formula	symmetry	case	method	remark	effective mass of electrons [m_0]
C2H8MnN2O4Te2	P21/c	at 8 GPa	rVV10	-	0.63
monoclinic C₁₂H₁₂S₄	P2₁/c	at 4 GPa	optB88-vdW	-	5.62
monoclinic Ag₄GeS₆Si	Cm	at 8 GPa	DFT (r2SCAN)	-	0.48
monoclinic C₇H₅P	Pc	at the lattice parameters of C₇H₅As	r2SCAN+D3(BJ)	-	2.32
ScBr2I	C2/m	+2.4% biaxial strain in the (001) plane, other dimensions held	rev-vdW-DF2	doubtful	1.40
orthorhombic C₆H₁₁NO₂	Pna2₁	-	rVV10	-	1.91
orthorhombic BF₅Sr	Pmn2₁	-	DFT (PBEsol)	-	0.60
In2AlGaSe6	R3m	+1.5% uniaxial strain along [11-20]	rev-vdW-DF2	-	0.10